NaCl-type HgTe
functional: r2SCAN+D4
density: 9.80 g/cm³
energy above competing phases: 122 meV/atom
states at Fermi level: 0.61 per eV per atom
experimental value: HgTe (coloradoite, F-43m): density = 8.0855 g/cm³ (X-ray)

tetragonal VMoNF5 (P4cc)
functional: r2SCAN+rVV10
largest atomic moment: 1.50 μB
magnetisation: 0.10 T
lead of parallel spins over the best other order: 9 meV per magnetic atom

monoclinic TlRhF4 (C2/c)
functional: DFT (r2SCAN)
net magnetic moment: 0.00 μB/atom

VCl3 (R-3c)
functional: r2SCAN+U+rVV10
net magnetic moment: 0.50 μB/atom

monoclinic NaMgI3 (C2/m)
functional: DFT (r2SCAN)
volume: 35.6 Å³/atom

monoclinic Tl7CuF9 (C2/m)
functional: DFT (r2SCAN)
net magnetic moment: 0.00 μB/atom

monoclinic LiAlSeBr2 (Cc)
functional: hybrid DFT (HSE06)
computed band gap: 4.60 eV

orthorhombic LaLuSe3 (Cmcm)
functional: r2SCAN+rVV10
net magnetic moment: 0.00 μB/atom